* GeLi<sub>8</sub>O<sub>6</sub> (R-3): HSE06 magnetic moment 0.00 μB per atom
* BaCaP (Pnma): LDA magnetic moment 0.00 μB per atom